DFT results

Q: What does DD-RSH-CAM give for Pd on Zn's site in ZnTe (F-43m)?
A: The zero-phonon line for electron capture in charge state 0 is 1.89 eV, the relaxation energy for electron capture in charge state 0 is 0.20 eV, the ⟨ħω⟩ (e⁻ capture, initial q = 0) is 18 meV, the Huang–Rhys factor S (lower bound, electron capture, q = 0) is 11.3, the classical barrier for nonradiative electron capture in the 0 charge state is 3.46 eV and the photoluminescence peak energy for radiative recombination of a conduction-band electron with the defect in charge state 0 is 1.68 eV.

Q: What does DFT-r2SCAN give for the P_F defect in rhombohedral YOF?
A: The P displacement from the ideal lattice site, charge state +4 is 2.10 Å.

Q: What does r2SCAN+rVV10 give for zinc blende AlN with B on 12.5% of the cation sites and Gd on 12.5% of the cation sites (stress-free, one quasi-random Al36B6Gd6N48 cell)?
A: The Al effective coordination number is 3.9, the average bond length of Al is 1.899 Å, the Gd effective coordination number is 4.1, the average bond length of Gd is 2.252 Å, the B effective coordination number is 3.1 and the average bond length of B is 1.531 Å.

Task: estimate the r2SCAN+rVV10 result for the added Ni atom (originally bonded to 3 Ni) carrying 2 tfac (tfac = trifluoroacetylacetonate) on Ni(111) + adatom (in-plane supercell area: 1.30 nm2) (remark: crowded by its periodic images).
Answer: Bader charge of the Ni atom 0.99 e, total Bader charge of the ligands -2.74 e, outward shift of the Ni atom 0.24 Å, minimum Ni-surface bond length 2.45 Å and number of remaining Ni–surface bonds 2